Sc7Au3N2 [Cmmm, orthorhombic] by r2SCAN meta-GGA => elastic stiffness C11 193 GPa, elastic stiffness C12 84.7 GPa, elastic stiffness C13 95.1 GPa, elastic stiffness C22 169 GPa, elastic stiffness C23 97.5 GPa, elastic stiffness C33 209 GPa
MgIrSn4 [I4/mcm] by r2SCAN meta-GGA => elastic stiffness C11 142 GPa, elastic stiffness C12 36.2 GPa, elastic stiffness C13 48.9 GPa, elastic stiffness C33 109 GPa, elastic stiffness C44 3.0 GPa, elastic stiffness C66 48.1 GPa
CaLa2Si2 [P4/mbm, tetragonal] by r2SCAN meta-GGA => elastic stiffness C11 104 GPa, elastic stiffness C12 37.6 GPa, elastic stiffness C13 34.6 GPa, elastic stiffness C33 110 GPa, elastic stiffness C44 50.2 GPa, elastic stiffness C66 50.5 GPa
Mn2Pt9Al [P4/mmm, tetragonal] by r2SCAN meta-GGA => elastic stiffness C11 320 GPa, elastic stiffness C12 188 GPa, elastic stiffness C13 190 GPa, elastic stiffness C33 323 GPa, elastic stiffness C44 108 GPa, elastic stiffness C66 109 GPa
Mg3PdAu [Cmcm, orthorhombic] by r2SCAN meta-GGA => elastic stiffness C44 56.7 GPa, elastic stiffness C55 10.8 GPa, elastic stiffness C66 56.6 GPa
IrSbSe4 [C2/m, monoclinic] by r²SCAN+rVV10 => elastic stiffness C11 42.9 GPa, elastic stiffness C12 16.5 GPa, elastic stiffness C13 36.1 GPa, elastic stiffness C22 151 GPa, elastic stiffness C23 39.3 GPa, elastic stiffness C33 105 GPa
K4P3 [Cmcm, orthorhombic] by r²SCAN+rVV10 => elastic stiffness C11 43.3 GPa, elastic stiffness C12 18.3 GPa, elastic stiffness C13 13.5 GPa, elastic stiffness C22 33.6 GPa, elastic stiffness C23 8.0 GPa, elastic stiffness C33 38.6 GPa
C16H12K2O6 [P2_1/c, monoclinic] by r²SCAN+rVV10 => elastic stiffness C46 0.6 GPa
Ti3Zn5 [Cmmm, orthorhombic] by r2SCAN meta-GGA => elastic stiffness C11 138 GPa, elastic stiffness C12 103 GPa, elastic stiffness C13 80.9 GPa, elastic stiffness C22 144 GPa, elastic stiffness C23 88.9 GPa, elastic stiffness C33 153 GPa
BiNiSe [Pmn21] by r2SCAN meta-GGA => elastic stiffness C44 48.1 GPa, elastic stiffness C55 36.3 GPa, elastic stiffness C66 36.5 GPa
Mg4IrPtAl2 [P-6m2, hexagonal] by r2SCAN meta-GGA => elastic stiffness C11 189 GPa, elastic stiffness C12 91.4 GPa, elastic stiffness C13 58.9 GPa, elastic stiffness C33 127 GPa, elastic stiffness C44 53.8 GPa
Sc3AsSe [P2_1/m, monoclinic] by r2SCAN meta-GGA => elastic stiffness C44 48.6 GPa, elastic stiffness C55 19.8 GPa, elastic stiffness C66 74.1 GPa, elastic stiffness C15 5.0 GPa, elastic stiffness C25 3.5 GPa, elastic stiffness C35 2.6 GPa